First-principles data

| Formula | Space group | Theory | E_form [eV atom⁻¹] | lab value |
|---|---|---|---|---|
| CuZn2Cl6 | C2/c | r2SCAN+U+rVV10 | -1.10 | - |
| CsLiCd2Br6 | C2/c, no. 15 | r2SCAN+rVV10 | -1.35 | - |
| CuPd2PtO6 | Cmmm, no. 65 | r2SCAN+U | -0.67 | - |
| MgMnSnF6 | P312 | r2SCAN+U | -3.00 | - |
| FeScO3 | Pnma, no. 62 | r2SCAN+U | -2.77 | - |
| CaLa2MnO6 | R-3, no. 148 | r2SCAN+U | -3.19 | - |
| NaOs(PO4)2 | C2/m, no. 12 | DFT-r2SCAN | -1.96 | - |
| YPd | Pm-3m | DFT-r2SCAN | -0.89 | YPd (phase not stated): formation enthalpy = -190 kJ/mol (298 K, high temperature calorimetry) |